First-principles data

With r²SCAN, we obtain for Hf substituting for Nb (next to 1 C and 4 N) in AlNbCN in P3m1 (1 in 12) a density of states within about 0.4 eV of the Fermi level of 0.166 states/eV per atom.

Calculations on Nb2Ta8C5 in P-1 with r²SCAN+SOC yield a density of states within about 0.4 eV of the Fermi level of 0.248 states/eV per atom.

With WC, we obtain for N_i[0] in Ga2Pt9Ta in P4/mmm (24-site supercell) a density of states within about 0.4 eV of the Fermi level of 0.456 states/eV per atom.

Calculations on Zr5Te6 in P-3m1 with DFT-LDA yield a density of states within about 0.4 eV of the Fermi level of 0.631 states/eV per atom.

With HSE, we obtain for Sc2MoCr in P4mm a density of states within about 0.4 eV of the Fermi level of 0.582 states/eV per atom.

With HSE, we obtain for BaMg6Sn2 in P4/mmm a density of states within about 0.4 eV of the Fermi level of 0.274 states/eV per atom.

Experimentally, MnAl (τ, P4/mmm) has an ordered moment of 1.94 μB (for Mn). With GGA-PBEsol, we obtain for MnAl (manganese aluminum) in P4/mmm a density of states within about 0.4 eV of the Fermi level of 0.595 states/eV per atom, a spin polarisation near the Fermi level of -40.17 % and a largest spin moment on one atom of 2.285 μB.

Calculations on a neutral Nb vacancy (site 1 of 6) in Nb6WC2N5 in P1 (28-atom cell) with DFT-LDA (remark: doubtful: the average over energy may be far from the value at the Fermi level itself, and can even change the other way) yield a density of states within about 0.4 eV of the Fermi level of 0.319 states/eV per atom.

Calculations on a neutral Sb vacancy in HfRh6Sb in P4/mmm (32-atom cell) with optB86b-vdW yield a density of states within about 0.4 eV of the Fermi level of 0.876 states/eV per atom.

With rVV10, we obtain for Bi_Te (site 3 of 3) in In2Sb2Se3Te3 in P1 (1-in-9 replacement) a density of states within about 0.4 eV of the Fermi level of 0.364 states/eV per atom.

With DFT-LDA, we obtain for MoVSi2Ge2 in Aem2 a density of states within about 0.4 eV of the Fermi level of 0.330 states/eV per atom and an energy of mixing from VMoGe4 and VMoSi4 in the Cmme structure of 28.65 meV/atom.

Calculations on Au_Ir (site 3 of 3) in Ir5Ca2B4 in Fmmm (1-in-15 replacement) with TM yield a density of states within about 0.4 eV of the Fermi level of 0.185 states/eV per atom.

Calculations on Pb_Ge in V5BGe3 in P63/mcm (8.33% Pb doping) with r²SCAN+SOC yield a density of states within about 0.4 eV of the Fermi level of 0.718 states/eV per atom.

Calculations on H_i[0] in Ti3HfC2 in P63/mmc (48-site supercell) with MGGAC yield a density of states within about 0.4 eV of the Fermi level of 0.548 states/eV per atom.

With r²SCAN, we obtain for Va_Cu[0] in Cu2Pd5Hf in C2/m (32-site supercell) a density of states within about 0.4 eV of the Fermi level of 0.256 states/eV per atom.

Calculations on Hg_Ga in Ga2Ru3Mg3B in P31m (1-in-6 replacement) with r²SCAN+SOC yield a density of states within about 0.4 eV of the Fermi level of 0.577 states/eV per atom.